First-principles data

[PBEsol on rescaled r²SCAN geometries] hexagonal Ru (elemental ruthenium) (space group P6_3/mmc), freestanding (0001) thin film (t = 0.43 nm), thickness of 2 atomic planes (remark: this method missed its lab check on elements' work functions): work function = 5.16 eV
[PBEsol] cubic CoAl (cobalt monoaluminide) (space group Pm-3m), freestanding (110) thin film (t = 0.8 nm), 4 atomic planes, ordered array of 8.9 H adatoms per nm² on the upper surface (remark: this method missed its lab check on elements' work functions): average work function of the top and bottom surfaces = 4.82 eV
[r²SCAN+rVV10] pseudomorphic Cu on Rh(111), 3 monolayers (remark: the slab's magnetism may be an artefact): work function Φ = 4.59 eV, shortest distance between the first layer and substrate Rh atoms = 2.60 Å, average Bader charge of the first-layer atoms = 0.09 e, magnitude of the topmost atomic layer's Hirshfeld magnetic moment per atom (spin only) = 0.00 μB, d-band center (εd) of the topmost layer relative to EF = -2.40 eV
[r2SCAN] RuAl (space group Pm-3m), free-standing 0.75 nm thick (100) film, 5 atomic layers, both faces Al-terminated, with 5.6 F atoms/nm² adsorbed in an ordered layer on the top face (remark: this method missed its lab check on elements' work functions): average work function of the top and bottom surfaces = 4.77 eV